{"compound": "Si: silicon with 3 Si removed, in charge state −2, structure 5c94c4", "method": "PBEsol", "energy difference ΔE with respect to the starting configuration [eV]": -1.39}